First-principles data

According to HSE06 on r2SCAN geometries, an O atom (bonded to 1 In, 1 Ga and 1 Zn; 3.24 Å from the defect) at an O vacancy holding one H (charge -1; as H on metal; the missing O was bonded to 2 In and 1 Ga; nearest metals Ga at 1.8 Å, In at 2.2 Å, Zn at 2.7 Å, Ga at 3.0 Å and In at 3.2 Å) in a-InGaZnO₄ at a low density of 4.75 g/cm³ (remark: such values missed their lab check; a learned potential made the glass; it may ionize in a larger cell; metals trap two of the electrons, and in HSE06 such forms are almost never as stable as charge +1) has a nuclear quadrupole coupling constant C_Q of ¹⁷O of 3.56 MHz.